Simulation summary

When Pt3Rh3Al2 (Pmmm) is calculated with PBEsol, the formation energy is -0.60 eV atom⁻¹.

When CoNi5Ti (I4mm) is calculated with LDA (remark: doubtful: it includes the strain energy of another functional's geometry), the formation energy is -0.04 eV atom⁻¹.

When RuNi3Pt2 (P3m1) is calculated with BLYP (remark: doubtful: it includes the strain energy of another functional's geometry), the formation energy is 0.15 eV atom⁻¹.

We ran LDA on cesium tetrafluoroarsenate(III) (C2) (remark: doubtful: it relaxed to a cell whose proportions differ from the given one's by over 8%) and found that its formation energy is -2.59 eV atom⁻¹.

We ran HSE06 on Co4FeVS8 (R3m) (remark: doubtful: it includes the strain energy of another functional's geometry) and found that its formation energy is -0.34 eV atom⁻¹.

Experimentally, TiB (Pnma) has a formation enthalpy of -160 kJ/mol (298 K). When titanium monoboride (I41/amd) is calculated with r2SCAN+rVV10, the formation energy is -0.89 eV atom⁻¹.

When TaNi7 (C2/m) (spin-polarized, FM) is calculated with PBEsol, the formation energy is -0.18 eV atom⁻¹.

When MnPd2PtNi4 (P4/mmm) is calculated with MACE-MPA-0 (machine-learned potential), the formation energy is -0.06 eV atom⁻¹.

When Au2CdSnS4 (I-42m) is calculated with PBEsol, the formation energy is -0.21 eV atom⁻¹.

When LiAgScAlSe4 (Ama2) is calculated with r2SCAN, the formation energy is -1.13 eV atom⁻¹.

When InScS2 (P2) is calculated with BEEF-vdW (remark: doubtful: it includes the strain energy of another functional's geometry), the formation energy is -1.11 eV atom⁻¹.

We ran rVV10 on Hf3V2Se9Te (P3m1) and found that its formation energy is -0.96 eV atom⁻¹.